crystal	case	method	remark	result
silicon-rich hydrogenated amorphous silicon nitride (SiN:H) with 13% H (modelled as Si52N56H16)	reaction Si-Si + HCl → Si-Cl + H-Si of one molecule with one Si-Si bond, at one 2.6 Å bond picked for a low product, with the attacked Si bonded to 2 N and 2 Si, and the leaving Si to 1 N and 3 Si at angles of 109°, 112° and 126° to the bond, in the product	r2SCAN+rVV10	the glass is a bond-switching model; the molecule splits at another bond first	Bader charge of the attacked Si 2.24 e; Bader charge of the leaving Si 1.46 e; Bader charge of the molecule's Cl -0.76 e; Bader charge of the transferred H -0.68 e
hydrogenated amorphous silicon carbide (SiC:H) with 42% H (modelled as Si40C44H60)	reaction Si-CH3 + HBr → Si-Br + CH4 of one molecule with one Si-CH3 bond, at one 1.89 Å bond picked as typical, with the attacked Si bonded to 4 C, and the leaving C to 3 H and 1 Si at angles of 111°, 111° and 112° to the bond, in the product	r2SCAN+rVV10	the glass is a bond-switching model	Bader charge of the attacked Si 2.66 e; Bader charge of the molecule's Br -0.70 e
Si₄₆N₃₂C₂₆H₂₈ model of a-SiCN:H at 21 at% H	reaction Si-C + H2 → Si-H + H-C of one molecule with one Si-C bond, pre-reactive complex, single site picked for low TS energy, d(Si–C) = 2.09 Å, attacked Si coordination 2 N + 2 C, leaving C coordination 1 H + 3 Si, angles to the bond at C = 101°, 111°, 129°	r2SCAN+rVV10	the glass is a bond-switching model	Bader charge of the attacked Si 2.80 e; Bader charge of the leaving C -1.84 e; Bader charge of the molecule's attacking H -0.01 e; Bader charge of the transferred H -0.02 e
amorphous Zn2SiO4	reaction Si-O + H2 → Si-H + H-O of one molecule with one Si-O bond, at one 1.6 Å bond picked as typical, with the attacked Si bonded to 4 O, and the leaving O to 1 Si and 2 Zn at angles of 96° and 149° to the bond, in the product	r2SCAN+rVV10	a learned potential made the glass; other bonds change too; reducing the cations instead may be far more favourable; the attacked bond doesn't fully break	Bader charge of the attacked Si 3.12 e; Bader charge of the leaving O -1.44 e; Bader charge of the molecule's attacking H -0.66 e; Bader charge of the transferred H 0.64 e
amorphous phase of Hf₂Si₂O₅N₂	reaction Si-O + H2 → Si-H + H-O of one molecule with one Si-O bond, at one 1.61 Å bond picked for a low transition state, with the attacked Si bonded to 3 O and 1 N, and the leaving O to 1 Si and 1 Hf at an angle of 97° to the bond, with the molecule beside it, before it reacts	r2SCAN+rVV10	a learned potential made the glass; other bonds change too	Bader charge of the attacked Si 3.19 e; Bader charge of the leaving O -1.48 e; Bader charge of the molecule's attacking H -0.16 e; Bader charge of the transferred H 0.15 e
a-SiO_x with x = 1.75 (simulation cell: Si₄₀O₇₀)	reaction Si-Si + NH3 → Si-NH2 + H-Si of one molecule with one Si-Si bond, encounter complex, one 2.31 Å Si–Si bond taken as typical, attacked Si bonded to 3 O and 1 Si, leaving Si to 3 O and 1 Si angled at 104°, 112°, 113° from the bond	r2SCAN+rVV10	the glass is a bond-switching model; other bonds change too	Bader charge of the attacked Si 2.29 e; Bader charge of the leaving Si 2.61 e; Bader charge of the molecule's N -1.31 e; Bader charge of the transferred H 0.44 e
organosilicate glass (SiCOH) with CH3/Si = 1/3 (Si₃₀C₁₀O₅₅H₃₀ model)	reaction Si-CH3 + HBr → Si-Br + CH4 of one molecule with one Si-CH3 bond, unreacted molecule next to one representative bond, d(Si–C) = 1.83 Å, attacked Si bound to 3 O + 1 C, leaving C to 3 H + 1 Si, angles to the bond at C = 110°, 111°, 111°	r2SCAN+rVV10	the glass is a bond-switching model	Bader charge of the attacked Si 3.15 e; Bader charge of the leaving C -0.79 e; Bader charge of the molecule's Br -0.30 e; Bader charge of the transferred H 0.28 e